Formula & Case & Theory & Remark & NQCC C_Q for ¹⁷O [MHz] & Electric field gradient asymmetry parameter \\
\hline
melt-quenched amorphous InGaZnO₄ (quench rate 3 K/ps) & O atom (bonded to 1 In, 1 Ga and 1 Zn; 2.48 Å from the defect) at an O vacancy holding one H (charge -1; as H on metal; the missing O was bonded to 1 In, 1 Ga and 2 Zn; nearest metals Zn at 1.6 Å, Zn at 1.9 Å, Ga at 2.2 Å, In at 2.6 Å and Ga at 3.0 Å) & r²SCAN & such values missed their lab check; a learned potential made the glass; metals trap two of the electrons, and in HSE06 such forms are almost never as stable as charge +1 & 4.61 & 0.74 \\